First-principles data

1. HfO2 (Pca21), Al on Hf's site next to N on O's site, charge +1, spin 1/2, on the O site with 3 Hf at a mean 2.10 Å, about C1 symmetry, nucleus: Hf with 6 O at 2.03 to 2.20 Å and 1 N at 2.34 Å, 2.34 Å from the atom with the most spin: HSE06 (remark: the electron may be partly the host's own) net spin on the atom (in its Voronoi cell) -0.009 electrons, net p spin on the atom (in its PAW sphere) -0.001 electrons, net d spin on the atom (in its PAW sphere) -0.008 electrons